First-principles data

At the HISS level, interstitial C in β-Ga2O3 in C2/m (net spin 1 μB at charge +3 and 0 μB at charge +2, in a metastable form at charge +3) (remark: one charge is never the lowest (negative U); such values missed their lab check) shows a vertical emission energy for radiative capture of an electron by the defect in charge state +3 of 1.24 eV.
According to HSE06, a substitutional gold dopant (Au_Si) in diamond cubic Si (net spin 2 μB at charge +1 and 1 μB at charge 0) (remark: the spin is unsure; such energies were too low in their lab check) has a vertical emission energy for radiative capture of an electron by the defect in charge state +1 of 0.80 eV, a vertical photoionisation energy for electron release from charge state 0 of 1.02 eV, a vertical photoluminescence energy for hole capture at charge 0 of 0.12 eV and a vertical photoionization energy for hole emission from charge state +1 of 0.34 eV.
According to r²SCAN, ruthenium in an interstitial position (Ru_i) in monoclinic HfO2 in P2_1/c (net spin 2 μB at charge +2 and 1 μB at charge +1) (remark: the spin is unsure; the host also self-traps holes; such energies were too low in their lab check) has a vertical photoluminescence energy for hole capture at charge +1 of 1.17 eV and a vertical photoionization energy for hole emission from charge state +2 of 2.80 eV.
According to HSE06, a tin atom occupying a silicon lattice site (Sn_Si) in alpha-quartz SiO2 in P3_221 (net spin 0 μB at charge 0 and 1 μB at charge -1) (remark: the same atoms are lower as another defect; such energies were too low in their lab check) has a vertical emission energy for radiative capture of an electron by the defect in charge state 0 of 0.07 eV, a vertical photoionisation energy for electron release from charge state -1 of 3.66 eV, a vertical photoluminescence energy for hole capture at charge -1 of 4.16 eV and a vertical photoionization energy for hole emission from charge state 0 of 7.75 eV.
At the DD-r2SCAN level, the aluminum–vacancy complex (Al_Zn–V_O) in InGaZnO4 in P2/m (with its cations ordered, on the O site with 2 Ga + 2 Zn neighbours at a mean 2.03 Å, net spin 1 μB at charge +2 and 0 μB at charge +1, in a metastable form at charge +2) (remark: one charge is never the lowest (negative U); the pair isn't bound at some charges; such values missed their lab check) shows a vertical emission energy for radiative capture of an electron by the defect in charge state +2 of 0.59 eV, a vertical photoionisation energy for electron release from charge state +1 of 3.20 eV, a vertical photoluminescence energy for hole capture at charge +1 of 0.88 eV and a vertical photoionization energy for hole emission from charge state +2 of 3.49 eV.
At the r²SCAN level, a gallium-site vacancy (V_Ga) in zincblende GaAs in F-43m (net spin 1 μB at charge -2 and 0 μB at charge -3) (remark: such energies were too low in their lab check) shows a vertical emission energy for radiative capture of an electron by the defect in charge state -2 of 0.25 eV and a vertical photoionization energy for hole emission from charge state -2 of 0.71 eV.
At the DD-r2SCAN level, Ru on Al's site in wurtzite AlN in P63mc (net spin 2 μB at charge -1 and 3 μB at charge -2) (remark: the spin is unsure; a lower electronic state was found; such values missed their lab check) shows a vertical emission energy for radiative capture of an electron by the defect in charge state -1 of 0.89 eV, a vertical photoionisation energy for electron release from charge state -2 of 3.01 eV, a vertical photoluminescence energy for hole capture at charge -2 of 3.64 eV and a vertical photoionization energy for hole emission from charge state -1 of 5.75 eV.
At the DD-r2SCAN level, a germanium-vacancy complex (Ge_C–V_C) in C in Fd-3m (net spin 1 μB at charge +1 and 2 μB at charge 0) (remark: such values missed their lab check) shows a vertical emission energy for radiative capture of an electron by the defect in charge state +1 of 5.08 eV, a vertical photoionisation energy for electron release from charge state 0 of 5.21 eV, a vertical photoluminescence energy for hole capture at charge 0 of 0.37 eV and a vertical photoionization energy for hole emission from charge state +1 of 0.50 eV.
At the HISS level, the fluorine–vacancy complex (F_C–V_Si) in 4H-SiC (on the hexagonal site of C and the quasi-cubic site of Si, net spin 1 μB at charge 0 and 0 μB at charge -1) (remark: such values missed their lab check) shows a vertical emission energy for radiative capture of an electron by the defect in charge state 0 of 0.80 eV, a vertical photoionisation energy for electron release from charge state -1 of 1.73 eV, a vertical photoluminescence energy for hole capture at charge -1 of 1.95 eV and a vertical photoionization energy for hole emission from charge state 0 of 2.88 eV.
At the r²SCAN level, O on P's site in zinc-blende GaP in F-43m (net spin 1 μB at charge 0 and 0 μB at charge -1) (remark: such energies were too low in their lab check) shows a vertical emission energy for radiative capture of an electron by the defect in charge state 0 of 0.24 eV, a vertical photoionisation energy for electron release from charge state -1 of 1.59 eV, a vertical photoluminescence energy for hole capture at charge -1 of 0.26 eV and a vertical photoionization energy for hole emission from charge state 0 of 1.60 eV.
At the r²SCAN level, gallium on the nitrogen site (Ga_N) in wurtzite GaN in P6_3mc (net spin 0 μB at charge +4 and 1 μB at charge +3) (remark: one charge is never the lowest (negative U); such energies were too low in their lab check) shows a vertical emission energy for radiative capture of an electron by the defect in charge state +4 of 1.29 eV and a vertical photoionization energy for hole emission from charge state +4 of 1.07 eV.
According to r²SCAN, hydrogen in an interstitial position (H_i) in HfZrO4 in Pc (net spin 1 μB at charge 0 and 0 μB at charge -1) (remark: one charge is never the lowest (negative U); the host also self-traps holes; such energies were too low in their lab check) has a vertical photoluminescence energy for hole capture at charge -1 of 0.18 eV.
At the HSE06 level, an iron atom occupying a silicon lattice site (Fe_Si) in β-Si3N4 (net spin 4 μB at charge 0 and 5 μB at charge -1) (remark: the spin is unsure; may be a broken-symmetry spin state; such energies were too low in their lab check) shows a vertical emission energy for radiative capture of an electron by the defect in charge state 0 of 4.30 eV and a vertical photoionization energy for hole emission from charge state 0 of 1.47 eV.
At the r²SCAN level, interstitial O in α-Al2O3 in R-3c (net spin 1 μB at charge +1 and 0 μB at charge 0) (remark: such energies were too low in their lab check) shows a vertical emission energy for radiative capture of an electron by the defect in charge state +1 of 4.92 eV and a vertical photoionization energy for hole emission from charge state +1 of 2.23 eV.
At the HSE06 level, a palladium atom occupying a zinc lattice site (Pd_Zn) in wurtzite ZnO in P6_3mc (net spin 3 μB at charge +1 and 2 μB at charge 0) (remark: such energies were too low in their lab check) shows a vertical emission energy for radiative capture of an electron by the defect in charge state +1 of 0.57 eV, a vertical photoionisation energy for electron release from charge state 0 of 2.15 eV, a vertical photoluminescence energy for hole capture at charge 0 of 0.40 eV and a vertical photoionization energy for hole emission from charge state +1 of 1.98 eV.
According to HISS, Li on In's site in bixbyite In2O3 in Ia-3 (on the In site with 6 O neighbours at a mean 2.19 Å, net spin 1 μB at charge -1 and 0 μB at charge -2) (remark: one charge is never the lowest (negative U); such values missed their lab check) has a vertical emission energy for radiative capture of an electron by the defect in charge state -1 of 0.31 eV and a vertical photoionisation energy for electron release from charge state -2 of 2.91 eV.
According to DD-r2SCAN, Ti on Ge's site in rutile GeO2 in P42/mnm (net spin 0 μB at charge 0 and 1 μB at charge -1) (remark: such values missed their lab check) has a vertical emission energy for radiative capture of an electron by the defect in charge state 0 of 0.10 eV, a vertical photoionisation energy for electron release from charge state -1 of 1.92 eV, a vertical photoluminescence energy for hole capture at charge -1 of 3.08 eV and a vertical photoionization energy for hole emission from charge state 0 of 4.90 eV.
At the r²SCAN level, a cobalt atom occupying a zirconium lattice site (Co_Zr) in m-ZrO2 (net spin 5 μB at charge +2 and 4 μB at charge +1) (remark: the same atoms are lower as another defect; the spin is unsure; one charge would lose its carrier to a band; such energies were too low in their lab check) shows a vertical emission energy for radiative capture of an electron by the defect in charge state +2 of 3.48 eV.
At the HISS level, a vacancy of Hf in HfSiO4 in I41/amd (net spin 0 μB at charge 0 and 1 μB at charge -1) (remark: a lower electronic state was found; one charge is never the lowest (negative U); such values missed their lab check) shows a vertical emission energy for radiative capture of an electron by the defect in charge state 0 of 0.42 eV and a vertical photoionization energy for hole emission from charge state 0 of 7.78 eV.